Q: What does PBEsol at r²SCAN's lattice give for a complex of Si on the Al site and Si on the Al site in theta-aluminum(III) oxide (defect charge 0, Cs point symmetry)?
A: The average Si–O distance over 2 neighbors for the second of the defect's two Si atoms is 1.754 Å and the average distance between one of the two defect Si atoms and 2 neighboring O atoms is 1.755 Å.